{"formula": "magnesium orthotitanate", "sg": "P4122", "xc": "r²SCAN", "V/N [Å³ per atom]": 10.7}
{"formula": "LaC6", "sg": "P63/mmc", "xc": "PBEsol", "V/N [Å³ per atom]": 10.9}
{"formula": "CdIn31P31Te", "sg": "R3m", "xc": "r²SCAN+rVV10", "V/N [Å³ per atom]": 25.8}
{"formula": "D019 yttrium trialuminide", "sg": "P63/mmc", "xc": "r²SCAN", "V/N [Å³ per atom]": 19.7}
{"formula": "Ag14BiIn7Ga6O28", "sg": "P-3", "xc": "r²SCANh", "V/N [Å³ per atom]": 13.6}
{"formula": "Lu4GaTe3", "sg": "P2/c", "xc": "r²SCAN", "V/N [Å³ per atom]": 27.1}
{"formula": "NaCl-type radium oxide", "xc": "r²SCAN", "V/N [Å³ per atom]": 23.5}
{"formula": "CsKBi2Nb2WO12", "sg": "C2", "xc": "r²SCAN", "V/N [Å³ per atom]": 17.8}